Formula; Space group; System; Functional; Remark; Result; experiment
Ba4PtP; -; (001) film, about 10 Å thick (on the ordered crystal's own axes); HSEsol; -; computed energy band gap 0.0 eV; -
YScAgCu; P4mm; neutral Ag on the Y site, vs. pure elements, 32 atoms/cell; HSE06; doubtful: it includes the strain energy of another functional's geometry; E_form 0.6 eV; -
Pt2Pd3Cu; P4/mmm; (110) surface, t_film = 3.9 Å; r2SCAN; -; surface energy per unit area 1.9 J/m²; -
A15 W3Si; -; -; AM05; -; computed energy band gap 0.0 eV; band gap 0 eV (A15, a metal, no gap)
Hf2TiPtS8; P2/m; -; r²SCAN+D3(BJ); -; "directional harmonic mean hole mass ⟨1/mh*⟩⁻¹ 0.862 m₀; optical transition energy (median) 3.354 eV"; -
Ba4N2FBr; R-3m; -; evGW0@r²SCAN; -; "computed width of the largest electronic gap close to EF 1.949 eV; computed E_gap (HOMO-LUMO) 1.949 eV"; -
TaCo2Al; Fm-3m; Bi substituting for Ta, 1 in 8; PBEsol; -; substitution energy 2.8 eV; -
BaMgPdAl; R3m; (11-20) surface, 11.2 Å film; PBEsol; -; surface energy per unit area 0.8 J/m²; -
IrPt2; P-3m1; (10-10) surface, t_film = 12.0 Å; r²SCAN+SOC; -; surface energy per unit area 2.1 J/m²; -
Hf2GeN; P63/mmc; (11-20) surface, t_film = 8.0 Å; HSE06; -; electron work function 3.4 eV; -
HfV2H4; I41/a; Ni at the vanadium position, dopant: Ni, 25%; r²SCAN+SOC; -; DOS within ~0.4 eV of EF 0.433 states/eV per atom; -
Hf3SiO8; P-43m; neutral O vacancy (4-fold site), vs. pure elements, 48 atoms/cell; optB88-vdW; doubtful: it includes the strain energy of another functional's geometry; E_form 6.3 eV; -
In2Se; P63/mmc; neutral In vacancy, 24-atom cell; AM05; -; DOS within ~0.4 eV of EF 0.222 states/eV per atom; -
LaHfCo10; Pmmm; neutral Co vacancy (site 2 of 5), vs. pure elements, 24 atoms/cell; PET-OMat-S (machine-learned potential); -; E_form 1.2 eV; -
ZrTaNb2; P4/mmm; -; PBEsol; -; incompressibility 150 GPa; -
Ba8AuAg3; R-3m; neutral Au on the Ag site, 24-atom host supercell; r2SCAN; -; DOS within ~0.4 eV of EF 1.009 states/eV per atom; -